First-principles data

r²SCAN+rVV10 run on orthorhombic C11H12Au2Cl8N2 [Ima2] finished: N 2p electron count per atom (filled states) = 3.0, nitrogen 2p band centre (filled states only, valence band top at zero) = -6.39 eV, H 1s electron count per atom (filled states) = 0.7, hydrogen 1s band centre (filled states only, valence band top at zero) = -5.66 eV, Au 5d electron count per atom (filled states) = 9.0, gold 5d band centre (filled states only, valence band top at zero) = -3.45 eV